A substitutionally disordered alloy of BaBi0.5Zr0.5O3 (Pm-3m) was studied in HSE, where its calculated energy band gap equals 0.78 eV.
A substitutionally disordered alloy of In0.9Sc0.1NbO4 (P2/c) was studied in HSE, where its calculated energy band gap equals 4.83 eV.
A substitutionally disordered alloy of In2Si0.2Ge1.8O7 (C2/m) was studied in HSE, where its calculated energy band gap equals 3.93 eV.
Sr3Cu2O5 (Immm) was studied in r²SCAN, where its calculated energy band gap equals 0.94 eV.
A substitutionally disordered alloy of Bi0.5Nb1.5O5 (C2/c) was studied in HSE, where its calculated energy band gap equals 2.40 eV.
Within HSE, a substitutionally disordered alloy of Dy0.75Sc0.25AlO3 (Pnma) (remark: 4f levels left out) is found to have a calculated energy band gap of 6.56 eV.
Within HSE, a random alloy of Y0.75Lu1.25O3 (Ia-3) is found to have a calculated energy band gap of 5.46 eV.
In experiments on SrBi2Ta2O9 (Cmc21), the band gap is 3.94 eV (photoconductivity). ferroelectric strontium bismuth tantalum oxide was studied in r²SCAN, where its calculated energy band gap equals 2.95 eV.
A random alloy of CuAl0.633Sc0.367O2 (R-3m) was studied in HSE, where its calculated energy band gap equals 3.57 eV.
Within HSE, a substitutionally disordered alloy of Sc2Te0.312S2.688 (Fddd) is found to have a calculated energy band gap of 1.50 eV.
Within r2SCAN+U, quadruple perovskite BiMn7O12 (Cm) is found to have a calculated energy band gap of 0.00 eV.
Within HSE, a substitutionally disordered alloy of CuGa0.25Al0.75Te2 (I-42d) is found to have a calculated energy band gap of 1.88 eV.